DFT results

According to r2SCAN, neutral V_Ru (site 5 of 8) in ordered W0.75Mo0.25Ru3 [Pmm2, No. 25] (32-atom supercell) has a density of states within about 0.4 eV of the Fermi level of 0.947 states/eV per atom.

At the WC level, Ti2IrRh5 [I4/mmm] shows a density of states within about 0.4 eV of the Fermi level of 0.884 states/eV per atom.

At the r2SCAN level, S substituting for P (next to 3 Pd) in La2PtPdP2 [P-6m2] (1 in 8) shows a density of states within about 0.4 eV of the Fermi level of 0.432 states/eV per atom.

At the OFR2 level, CaSc2Cu9 [C2/m] (remark: doubtful: the k-mesh, or the interpolation on it, may be too coarse) shows a density of states within about 0.4 eV of the Fermi level of 0.605 states/eV per atom.

According to optB88-vdW, Si2CGe [Cmm2, No. 35] has a density of states within about 0.4 eV of the Fermi level of 0.051 states/eV per atom.

According to r2SCAN, NbMo4 [I4/m, No. 87] has a density of states within about 0.4 eV of the Fermi level of 0.508 states/eV per atom.

According to HSE12s, Cu_Au (next to 6 Al and 4 Au) in Au3Al2 [Pnma, No. 62] (1 out of 24) has a density of states within about 0.4 eV of the Fermi level of 0.194 states/eV per atom.

According to BLYP, NaAlSi [P4/nmm, No. 129] has a density of states within about 0.4 eV of the Fermi level of 0.136 states/eV per atom.

At the r2SCAN level, Cd substituting for Al (site 3 of 4) in Ti2TaAl9 [P-1] (1 in 18) shows a density of states within about 0.4 eV of the Fermi level of 0.377 states/eV per atom.

According to HSE06, SrY4Se5 [R-3m, No. 166] has a density of states within about 0.4 eV of the Fermi level of 0.350 states/eV per atom.

According to r²SCAN+SOC, La_Sr in Sr2N2I [P-1, No. 2] (1 out of 12) has a density of states within about 0.4 eV of the Fermi level of 0.363 states/eV per atom.

According to HSE06, Pb_Ti (8-fold site) in D88 pentatitanium trisilicide (1 out of 30) has a density of states within about 0.4 eV of the Fermi level of 0.444 states/eV per atom.